Computed values

According to PBEsol+SOC, Y2TiLi6 [No. 191] (remark: doubtful) has a N(E) within ~0.2 eV of EF of 1.159 states/eV per atom and a maximum local spin moment of 0.010 μ_B.
According to DFT-r2SCAN, NbAu [P4/mmm] (remark: doubtful: two programs disagree under PBEsol) has a reflectance (589 nm) of 59.66 %, a 589 nm refractive index of 2.408, an imaginary part of the refractive index at 589 nm of 3.502, a 193 nm refractive index of 2.483 and an imaginary part of the refractive index at 193 nm of 2.331.
At the DFT-HSE06 level, Sr2CaMgCu4As4 [No. 12] (remark: doubtful: it includes the strain energy of another functional's geometry) shows an E_f of -0.8 eV per atom.
According to PET-MAD-S 1.6 (machine-learned potential), YScTe [No. 129] has a Voigt–Reuss–Hill shear modulus of 23.63 GPa, an aggregate Young's modulus Y (VRH) of 63.51 GPa, a second-order elastic constant C11 of 82.11 GPa, a second-order elastic constant C12 of 74.52 GPa, a second-order elastic constant C13 of 43.96 GPa and a second-order elastic constant C33 of 120.8 GPa.
At the DFT-PBEsol level, SnGeSi4N8 [Pm] (remark: without LO-TO splitting) shows an ω_max(Γ) of 1053 cm⁻¹.
According to DFT-r2SCAN, α-AgGaO2 [R-3m] (+0.75% biaxial strain in the (0001) plane) has an electron effective mass of 0.34 m_e.
At the DFT-PBEsol level, BaTeP2O8 [No. 12] shows a mean atomic volume of 15 Å³/atom.
At the DFT-r2SCAN level, MnGeTe4 [No. 12] (remark: doubtful: it includes the strain energy of another functional's geometry) shows an E_f of -0.2 eV per atom.
According to DFT-PBEsol, YGa4 [No. 11] (remark: without LO-TO splitting) has an ω_max(Γ) of 281 cm⁻¹.
According to DFT-HSE06, Ba4SiGe3N8 [P-4] has a lattice parameter a of 5.715 Å, a lattice parameter c of 7.500 Å, a theoretical density of 6.151 g cm⁻³ and a mean nearest-neighbour (NN) spacing of 2.056 Å.
According to rev-vdW-DF2, Hf4WS4Se6 [P3m1] has a theoretical density of 7.312 g cm⁻³, a mean nearest-neighbour (NN) spacing of 2.588 Å, a lattice parameter a of 3.615 Å, a lattice parameter c of 30.09 Å and an avg. NN distance at the W site (6 neighbors) of 2.597 Å.
At the MACE-MPA-0 (machine-learned potential) level, Ti2CoCu [P4/mmm] shows a lowest zone-center optical phonon frequency (negative if imaginary) of 57.83 cm⁻¹.
At the DFT-HSE06 level, LiNbFeSn [No. 216] (+1% (001) biaxial strain, out-of-plane dimension fixed) shows a calculated direct gap Eg,dir of 1.756 eV, an E_strained − E_unstrained of 2.935 meV atom⁻¹ and a ⟨σ∥⟩ (tension positive) of 3.686 GPa.
According to non-SCC DFTB+LJ (tight binding), h-boron nitride [No. 194] has an electron effective mass of 0.56 m_e.
According to PBE+U, SrNi2F8 [I422] has a maximum local spin moment of 1.130 μ_B.
At the MS2 level, ordered ZrGe0.5Si0.5O4 [No. 82] shows a harmonic average of the effective mass of holes over crystal directions of 1.533 m_e.